{"compound": "half-Heusler HfCoSb", "space_group": "F-43m, #216", "method": "r²SCAN", "most intense Raman peak [cm⁻¹]": 180, "area fraction of the most intense Raman line in per cent": 51, "scattering efficiency of the strongest Raman line [×10⁻⁹ per cm per sr]": 2900, "summed Raman efficiency ΣS_i (all peaks) [×10⁻⁹ per cm per sr]": 5600, "orientationally averaged clamped-ion permittivity": 16.28}
{"compound": "Cd2 S1 Se1", "space_group": "P-4m2, #115", "system": "hole carriers", "method": "HSE06 with spin–orbit coupling", "max. power factor/τ (Seebeck magnitude ≥ 100 μV/K, T = 300 K) [×10¹⁰ W/(m K² s)]": 7.7}
{"compound": "layered double perovskite Cs4CdSb2Cl12", "method": "r2SCAN+rVV10", "remark": "without LO-TO splitting", "highest phonon wavenumber at q = 0 (without LO–TO splitting) [cm⁻¹]": 304}
{"compound": "Ba3 S1 Te2", "space_group": "P-3m1, #164", "method": "r2SCAN+rVV10", "u_rms,∥c(Ba, 298 K) [Å]": 0.108, "root-mean-square displacement of barium perpendicular to the c axis at 298 K [Å]": 0.106, "u_rms,∥c(Te, 298 K) [Å]": 0.107, "root-mean-square displacement of tellurium perpendicular to the c axis at 298 K [Å]": 0.109, "u_rms,∥c(S, 298 K) [Å]": 0.114, "root-mean-square displacement of sulfur perpendicular to the c axis at 298 K [Å]": 0.111}
{"compound": "Sr2ZnP2 (strontium zinc phosphide)", "space_group": "Cmc2_1, #36", "method": "HSE", "electronic part of the relative permittivity (εel)": 7.85, "refractive index (RI)": 2.80, "optical birefringence": 0.067, "sub-gap reflectivity R": 0.225, "electronic polarizability αe [Å³ per formula unit]": 20.7}
{"compound": "CuAl2Cr3Se8", "space_group": "R3m", "system": "at 300 K", "method": "r²SCAN", "wavenumber below which modes carry 50% of the heat in a polycrystal with 100 nm grains [cm⁻¹]": 59, "wavenumber below which modes carry 90% of the heat in a polycrystal with 100 nm grains [cm⁻¹]": 127}
{"compound": "Ge1 Ni1 O4 Zn1", "space_group": "P4_122, #91", "system": "T = 600 K", "method": "r2SCAN+U", "lattice contribution to the thermal conductivity along a within one grain of size 100 nm [W/mK]": 5.4, "b-axis lattice thermal conductivity of a single 100 nm grain [W/mK]": 5.4, "c-axis κph within one 100 nm crystallite [W/mK]": 5.8}
{"compound": "intermetallic HfPtAl", "space_group": "P-62m, #189", "method": "r²SCAN", "Tc with μ* = 0.10 [K]": 5.0, "Tc with μ* = 0.16 [K]": 2.7}